First-principles data

HISS gives the indium bismuth oxide InBiO4 [Cmmm] (-1.5% (001) biaxial strain) a calculated smallest direct gap of 2.315 eV, an E_strain of 5.084 meV atom⁻¹ and a mean in-plane stress (negative in compression) of -4.286 GPa.
r²SCAN+D3(BJ) predicts that ordered CdS0.75Se0.25 [P-4m2] (remark: without LO-TO splitting) has a highest optical phonon frequency at Γ of 290 cm⁻¹.
revTPSS predicts that the thallium scandium sulfide TlScS2 [P6_3/mmc] (remark: doubtful: it includes the strain energy of another functional's geometry) has a formation energy of -1.43 eV/atom.
DFT-r2SCAN predicts that Mn3FeAl4 [P4/mmm] (-1.5% biaxial strain in the (110) plane) (remark: doubtful: it relaxed to a cell whose proportions differ from the given one's by over 8%) has a total magnetic moment per atom of 1.09 μ_B/atom.